DFT results

| Formula | Symmetry | Case | Functional | Remark | Result |
|---|---|---|---|---|---|
| Sc4CoSb (010) | C2/c, no. 15 | 12.2 Å film | r2SCAN+rVV10 | - | γ_surf 0.99 J/m² |
| In2Al3P2As3 | Cm, no. 8 | Be(Al) defect (next to 1 As and 3 P), 1 in 15 | r2SCAN+D3(BJ) | - | substitutional energy 1.54 eV |
| Ta3C2 | R-3m, no. 166 | Sc(Ta) defect (6-fold site), 1 in 21 | r2SCAN-L | doubtful: it includes the strain energy of another functional's geometry | substitutional energy -0.97 eV |
| Pd2AuSi4 | R-3m, no. 166 | - | HSEsol | - | N(E) within ~0.4 eV of EF 0.267 states/eV per atom |
| Ca4Mg (110) | P-42_1c, no. 114 | 9.9 Å film | r2SCAN | - | γ_surf 0.52 J/m² |
| Ti3Pt4Si4 | C2/m, no. 12 | neutral V(Ti) defect (14-fold site), 33-atom cell, from the pure elements | r2SCAN | - | E_f 1.61 eV |
| Nb3Te4 | P6_3/m, no. 176 | Au(Nb) defect, 16.7% Au | HSE12s | - | N(E) within ~0.4 eV of EF 0.326 states/eV per atom |
| KScRu2O6 | Imm2, no. 44 | - | PBEsol+DMFT | - | long-time d-shell moment in the paramagnet (maximum over sites) 1.210 Bohr magnetons; maximum instantaneous local moment of a d shell 1.881 Bohr magnetons; effective mass enhancement 2.479 |
| Au3Ag2 | P4/m, no. 83 | neutral V(Ag) defect, 30-atom cell, Au-rich | OFR2 | doubtful: it includes the strain energy of another functional's geometry | E_f 0.72 eV |
| MoRh3Al2 | P4/mmm, no. 123 | Cu(Rh) defect (13-fold site), 1 in 12 | r2SCAN | - | unit-cell edge length a 2.873 Å; lattice parameter c 9.908 Å; ⟨dNN⟩ (dopant site, 13-fold coordination) 2.787 Å; volumetric strain based on volume per atom 0.039 % |
| Zr2NiP2 (10-10) | P6_3/mmc, no. 194 | 6.5 Å film | r2SCAN | doubtful | N(E) within ~0.2 eV of EF 0.429 states/eV per atom |
| V5Ga2Si | I4/mcm, no. 140 | - | optPBE-vdW | - | N(E) within ~0.4 eV of EF 0.631 states/eV per atom |